Computed values

- La8CuSn2 (space group C2/m): r2SCAN meta-GGA hyperbolic spectral bandwidth Δ(ħω) 0.00 eV, avg. Im ε$_{inter}$ for λ from 800 to 2500 nm 45
- Y2CoPt3Si4 (space group P-4m2): r2SCAN meta-GGA mean Bader basin volume V$_{Bader}$ of Y 14.7 Å3, mean Bader basin volume V$_{Bader}$ of Co 14.1 Å3, mean Bader basin volume V$_{Bader}$ of Pt 24.9 Å3, mean Bader basin volume V$_{Bader}$ of Si 12.1 Å3
- Cs$_2$HgCl$_2$F$_2$ (space group #139): r2SCAN+rVV10 F 2p PDOS per atom integrated over occupied states 5.8, occupied F 2p band centre relative to the VBM -2.00 eV
- Cs$_3$Ca$_2$I$_2$Cl$_5$ (space group #139): r2SCAN+rVV10 shifted to the HSE06 gap refractive index extrapolated to infinite wavelength 1.72, clamped-ion dielectric permittivity ε(∞) 2.96, real refractive index (589 nm) 1.75, Δn(λ → ∞) 0.016, Δn(589 nm) 0.019, Abbe coefficient 36